Simulation summary

r²SCAN gives a complex of a boron atom occupying a silicon lattice site and a titanium atom occupying a silicon lattice site in beta-silicon nitride (lowest-energy structure taken separately for each charge) (remark: not checked against measurements) a relaxation volume in charge state -1 with the Fermi level at the valence band maximum of -0.1 Å³, a relaxation volume in charge state -1 with the Fermi level at the conduction band minimum of -2.4 Å³, a formation energy shift per percent of tensile biaxial (001) strain, q = -1, at EF = EV of 44 meV/%, a lowest slope of formation energy vs. tensile strain among defect orientations, uniaxial stress along [100], charge -1, Fermi level at the valence band maximum of -33 meV/% and a strain coefficient of the formation energy (tension positive) for uniaxial loading along [100] with free lateral relaxation, most positive over orientations, charge -1, Fermi level at EV of 37 meV/%.
DD-r²SCAN predicts that a complex of a nitrogen atom occupying an oxygen lattice site and a silicon atom occupying a lanthanum lattice site in hexagonal lanthana (#164) (lowest-energy structure taken separately for each charge) (remark: not checked against measurements) has a relaxation volume in charge state -2 with the Fermi level at the valence band maximum of 6.9 Å³, a relaxation volume in charge state -2 with the Fermi level at the conduction band minimum of 6.0 Å³, a formation energy shift per percent of tensile biaxial (001) strain, q = -2, at EF = EV of -59 meV/%, a lowest slope of formation energy vs. tensile strain among defect orientations, uniaxial stress along [100], charge -2, Fermi level at the valence band maximum of -24 meV/% and a strain coefficient of the formation energy (tension positive) for uniaxial loading along [100] with free lateral relaxation, most positive over orientations, charge -2, Fermi level at EV of -2 meV/%.
DD-r²SCAN predicts that a complex of an yttrium atom occupying a calcium lattice site and a native fluorine interstitial in fluorite calcium fluoride (lowest-energy structure taken separately for each charge) (remark: not checked against measurements) has a defect relaxation volume for q = 0 of 3.4 Å³, a min. slope of formation energy vs. (001) biaxial tensile strain across orientational variants of the defect, charge 0 of -32 meV/%, a (dE_f/dε_∥)_max over orientations, (001) biaxial strain, tension positive, q = 0 of -27 meV/%, a strain derivative of the defect formation energy for uniaxial stress along [110] (tensile strain positive), charge state 0, minimum over defect orientations of -9 meV/% and a strain derivative of the defect formation energy for uniaxial stress along [110] (tensile strain positive), charge state 0, maximum over defect orientations of -8 meV/%.
DD-r²SCAN gives a complex of a zirconium atom occupying a silicon lattice site and sodium in an interstitial position in quartz (silicon dioxide) (#154) (lowest-energy structure taken separately for each charge) (remark: not checked against measurements) a relaxation volume in charge state +1 with the Fermi level at the valence band maximum of 36.8 Å³, a relaxation volume in charge state +1 with the Fermi level at the conduction band minimum of 57.4 Å³, a formation energy shift per percent of tensile biaxial (001) strain, q = +1, at EF = EV of -185 meV/%, a lowest slope of formation energy vs. tensile strain among defect orientations, uniaxial stress along [100], charge +1, Fermi level at the valence band maximum of -148 meV/% and a strain coefficient of the formation energy (tension positive) for uniaxial loading along [100] with free lateral relaxation, most positive over orientations, charge +1, Fermi level at EV of -7 meV/%.
DD-r²SCAN gives a complex of a hafnium atom occupying a gallium lattice site and a gallium vacancy in monoclinic gallium(III) oxide (lowest-energy structure taken separately for each charge) (remark: not checked against measurements) a relaxation volume in charge state -2 with the Fermi level at the valence band maximum of 8.8 Å³, a relaxation volume in charge state -2 with the Fermi level at the conduction band minimum of -5.5 Å³, a formation energy shift per percent of tensile biaxial (001) strain, q = -2, at EF = EV of -76 meV/% and a strain derivative of the defect formation energy under uniaxial tension along [100], charge state -2, Fermi level at the VBM of -93 meV/%.
HSE predicts that palladium in an interstitial position in rock-salt magnesia (minimum-energy geometry along the jump path) (remark: not checked against measurements) has a relaxation volume in charge state +2 with the Fermi level at the valence band maximum of 31.0 Å³ and a relaxation volume in charge state +2 with the Fermi level at the conduction band minimum of 51.7 Å³.
r²SCAN predicts that a complex of a nitrogen atom occupying an oxygen lattice site and a lanthanum vacancy in rhombohedral LAO (#167) (lowest-energy structure taken separately for each charge) (remark: rough, as the host's stress is far from linear; not checked against measurements) has a relaxation volume in charge state -3 with the Fermi level at the valence band maximum of 2.6 Å³ and a relaxation volume in charge state -3 with the Fermi level at the conduction band minimum of 5.4 Å³.
r²SCAN gives hydrogen interstitial migration in MoSi₂ (molybdenum disilicide) (#139) (highest saddle point for diffusion in the (001) plane, H coordinated by 2 Si and 1 Mo) (remark: rough, from a coarse k-mesh) a relaxation volume of 3.8 Å³.
r²SCAN predicts that a complex of a zirconium atom occupying an yttrium lattice site and a zirconium atom occupying an yttrium lattice site in C-type yttria (lowest-energy structure taken separately for each charge) (remark: not checked against measurements) has a relaxation volume in charge state -1 with the Fermi level at the valence band maximum of -5.5 Å³ and a relaxation volume in charge state -1 with the Fermi level at the conduction band minimum of -9.9 Å³.
r²SCAN predicts that a complex of a hafnium atom occupying an aluminum lattice site and an yttrium atom occupying an aluminum lattice site in corundum (aluminum oxide) (lowest-energy structure taken separately for each charge) (remark: not checked against measurements) has a defect relaxation volume for q = 0 of 25.2 Å³.
DD-r²SCAN gives a complex of an aluminum atom occupying a silicon lattice site and a nitrogen vacancy in sinoite (disilicon dinitride oxide) (lowest-energy structure taken separately for each charge) (remark: not checked against measurements) a defect relaxation volume for q = 0 of -0.4 Å³, a strain derivative of the formation energy in charge state 0 under tensile biaxial strain in the (001) plane of -42 meV/% and a strain derivative of the defect formation energy under uniaxial tension along [100], charge state 0 of -30 meV/%.
DD-r²SCAN predicts that a complex of a substitutional gallium impurity and nickel in an interstitial position in diamond cubic silicon (#227) (lowest-energy structure taken separately for each charge) has a defect relaxation volume for q = 0 of 9.1 Å³, a min. slope of formation energy vs. (001) biaxial tensile strain across orientational variants of the defect, charge 0 of -85 meV/%, a (dE_f/dε_∥)_max over orientations, (001) biaxial strain, tension positive, q = 0 of -44 meV/%, a strain derivative of the defect formation energy for uniaxial stress along [110] (tensile strain positive), charge state 0, minimum over defect orientations of -53 meV/% and a strain derivative of the defect formation energy for uniaxial stress along [110] (tensile strain positive), charge state 0, maximum over defect orientations of 12 meV/%.